Simulation summary

Within SevenNet-0 (machine-learned potential), tetragonal ordered Ta0.5Nb0.5Ru2Pt (space group I4/mmm, No. 139) is found to have an elastic constant C44 of 49.17 GPa, a Poisson's ratio (Voigt–Reuss–Hill average) of 0.410, a polycrystalline longitudinal sound velocity of 4.961 km s⁻¹, a transverse wave speed cT in a polycrystalline solid of 1.935 km s⁻¹ and a ΘD (elastic) of 263.8 K.
Nb3Zn (space group Pm-3m) (on the lattice of Zr3Zn) was studied in HSE06 (remark: without LO-TO splitting), where its maximum zone-center phonon frequency (no LO-TO splitting) equals 159 cm^-1.
monoclinic ordered FrCs1.5Rb0.5H3 (space group Cm, No. 8) was studied in PET-MAD-S 1.6 (machine-learned potential), where its formation energy per atom equals -0.2 eV per atom.
Within LDA, Pb4CdSTe4 (space group R-3m) is found to have a lowest q = 0 optical phonon frequency ν_opt (minus sign if imaginary) of 33.25 cm^-1.